First-principles data

1. ZnAt2 (space group P-3m1): PET-MAD-S 1.6+D3(BJ) (machine-learned potential) lowest zone-center optical phonon frequency (negative if imaginary) 43.48 cm⁻¹
2. chalcopyrite cadmium tin arsenide (space group I-42d), -1.5% biaxial strain in the (100) plane: r²SCAN unit cell dimension c 11.85 Å, density ρ 5.650 g/cm³, mean nearest-neighbour distance 2.622 Å, shortest As–X distance (X in the first shell) 2.612 Å, maximum distance from As to its first-shell neighbors 2.648 Å, out-of-plane strain ε⊥ for the (100) orientation 1.681 % [experiment: unstrained CdSnAs2 (chalcopyrite, I-42d): a = 6.093, c = 11.936 Å (300 K), density 5.716 g/cm³ (298 K, X-ray)]
3. ordered InAs0.75Sb0.25 (space group Amm2): PET-MAD-S 1.6 (machine-learned potential) (remark: metallic, and in good metals electrons carry most of the heat; the lattice part leaves out scattering by electrons, so may be too high) lattice thermal conductivity at 300 K, averaged over x, y and z 11.72 W m⁻¹ K⁻¹, average κL at 300 K (isotopically pure) 11.76 W m⁻¹ K⁻¹
4. cinnabar (mercury sulfide) (space group P3_221), -0.8% biaxial strain in the (11-20) plane: HSE06+D3(BJ) lowest zone-center optical phonon frequency (negative if imaginary) 33.83 cm⁻¹
5. Mg2ScAl3O8 (space group R-3m): GGA-PBEsol arithmetic mean of the Voigt and Reuss shear moduli 90.24 GPa, Hill-averaged Young's modulus 231.7 GPa, highest zone-center phonon frequency of the computed cell 707.0 cm⁻¹, enthalpy of mixing ΔH_mix from the Fd-3m end members MgAl2O4 and MgSc2O4 35.71 meV atom⁻¹, VRH Poisson's ratio 0.284, vL (polycrystal) 9.174 km/s
6. Ni3S (space group Cmcm), +4.5% biaxial strain in the (001) plane, other dimensions held: PET-OMat-S (machine-learned potential) lowest zone-center optical phonon frequency (negative if imaginary) 75.31 cm⁻¹
7. zinc-blende magnesium selenide, +0.75% biaxial strain in the (111) plane: r²SCAN E(ε) − E(0) 0.828 meV atom⁻¹, mean in-plane normal stress in the tension-positive convention 0.692 GPa
8. TiSc2N3 (space group P-3m1): GGA-PBEsol calculated energy gap 0.00 eV